Calculated properties

r²SCAN predicts that HfNTe (R-3m) has a total magnetic moment per atom of 0.00 Bohr magnetons per atom.